crystal; case; theory; remark; result
oxygen interstitial defect in amorphous In-Ga-Zn oxide of metal composition In:Ga:Zn = 5:1:6; at a site where it rests at charge 0 as a peroxide ion, with O bonded to Zn at 1.97 Å, Zn at 1.99 Å, and O bonded to In at 2.15 Å, In at 2.24 Å, Fermi level at the conduction band minimum, against ½O2; HSE; "a learned potential made the glass; not checked against measurements, and a related check on crystals missed; a single hole may be bound too weakly; one site in one model"; formation energy (charge -1) 0.91 eV
zinc-blende Si0.5Ge0.5; Vac_Ge, an ordered alloy, charge -2, spin 1, about D2d symmetry, nucleus: Si with 3 Ge at 2.43 to 2.50 Å, with the most spin, mean of 4 alike; HSE; "a lower, rearranged state exists; the state is in doubt"; "net spin on the atom (in its Voronoi cell) 0.232 electrons; net s spin on the atom (in its PAW sphere) 0.051 electrons; net p spin on the atom (in its PAW sphere) 0.056 electrons; net d spin on the atom (in its PAW sphere) 0.003 electrons"